| compound | space group | case | functional | result |
|---|---|---|---|---|
| Zn$_2$CdS$_2$Te | P3m1, #156 | - | PBEsol | G$_{Hill}$ 23.70 GPa; isotropic Young's modulus in the Voigt–Reuss–Hill (VRH) scheme 62.87 GPa; C$_{11}$ 96.74 GPa; C$_{12}$ 42.72 GPa; C$_{13}$ 39.03 GPa |
| ScTlGeBr6 | P312 | (11-20) surface, 10.5 Å film | HSE06 | mean nearest-neighbour (NN) spacing 2.657 angstrom; film thickness t from the outermost nuclear positions 10.44 angstrom; minimum interatomic distance 2.491 angstrom |
| Ti2Co3Ir2Pt | C2/m | - | r2SCAN | average distance from Ir to its 12 nearest neighbors 2.641 angstrom; average distance from Pt to its 12 nearest neighbors 2.641 angstrom |
| SnSi3C | Imm2 | - | r2SCAN | average DOS within approximately ±0.4 eV of the Fermi level 0.078 states/eV per atom |
| ScTaGa intermetallic | P4/nmm, #129 | - | PBEsol+SOC | average DOS within approximately ±0.2 eV of the Fermi level 0.578 states/eV per atom |
| CdC$_2$N$_2$S$_2$ | C2/c, #15 | - | HSE06 | calculated bandgap energy 3.58 eV |
| Hf$_3$SiO$_8$ | P$\bar{4}$3m, #215 | neutral V$_{\mathrm{O}}$ center (3-fold site), 48-atom supercell | r2SCAN | calculated widest DOS gap near the Fermi level E$_F$ 2.714 eV; calculated highest occupied to lowest unoccupied eigenvalue gap 1.959 eV |
| AlIn$_2$As$_2$Sb (100) surface | I$\bar{4}$m2, #119 | 6.5 Å thin film | SCAN+rVV10 | conduction band minimum below the vacuum level 4.67 eV |